Q: What does DFT (LDA) give for SO₂Cl₂ in Fdd2?
A: The calculated lowest direct bandgap is 4.079 eV.